Calculated properties

HSE06 on r2SCAN geometries run on Ge (No. 227), ordered alloy with beryllium at a site fraction x = 1/16 on the germanium sublattice, F-43m Ge15Be cell, zero net charge, (111)[11-2] shear deformation with all other strains free to relax (remark: on a coarse k-mesh that may miss the band edges) finished: energy gap E_g at the strain where the r2SCAN stress is largest (top of the filled states to bottom of the empty states, vanishing if the solute adds free electrons or holes) = 0.00 eV
HSE06 on r2SCAN geometries run on Ga2O3 (C2/m), β-gallia-type structure, axes b < c < a, β = 104°, in uniaxial strain normal to (010), lateral lattice held (remark: past the first instability in r2SCAN; on a coarse k-mesh that may miss the band edges) finished: bandgap at the r2SCAN peak stress = 2.16 eV
r²SCAN run on CaO (No. 225), fully relaxed (111)[11-2] shear deformation (remark: on a k-mesh that may miss the band edges; past the first instability in r2SCAN) finished: calculated band-gap energy under 42% shear deformation = 2.57 eV, calculated band-gap energy under 45.5% shear deformation = 2.34 eV, calculated band-gap energy under 49% shear deformation = 2.12 eV, calculated band-gap energy under 52.5% shear deformation = 1.92 eV
HSE06 on r2SCAN geometries run on SnO2 (No. 136), rutile-type lattice, shear plane (010), shear direction [001], with relaxation of all other stresses (remark: on a coarse k-mesh that may miss the band edges) finished: bandgap at the r2SCAN peak stress = 2.30 eV
r²SCAN run on CdSe (No. 216), brittle cleavage parallel to the (110) crystallographic plane, cleavage across an interplanar gap of 2.17 Å, exposing Cd and Se atoms on each side (remark: on a k-mesh that may miss the band edges) finished: calculated E_g (rigid opening δ = 1.4 Å) = 0.92 eV, calculated E_g (rigid opening δ = 1.9 Å) = 0.94 eV, calculated E_g (rigid opening δ = 2.6 Å) = 0.98 eV, calculated E_g (rigid opening δ = 3.6 Å) = 1.03 eV
HSE06 on r2SCAN geometries run on GaSb (No. 216), relaxed (111)[11-2] shear, constant hydrostatic P = 4 GPa, stress and strain measured from the pressurized state (remark: on a coarse k-mesh that may miss the band edges) finished: bandgap at the r2SCAN peak stress = 0.00 eV
r²SCAN run on BaZrO3 (Pm-3m), cubic perovskite structure, in tension along [111], other stresses relaxed (remark: on a k-mesh that may miss the band edges) finished: calculated E_gap (tensile strain = 0%) = 3.72 eV, calculated E_gap (tensile strain = 1%) = 3.67 eV, calculated E_gap (tensile strain = 2.5%) = 3.58 eV, calculated E_gap (tensile strain = 5%) = 3.39 eV